Crystal & Symmetry & Theory & Result \\
\hline
Hg4SeS3 & P3121 & HSE06 & calculated band gap 2.3 eV \\
Be$_{3}$Pd(101) & I4/mmm & r²SCAN & work function 4.5 eV \\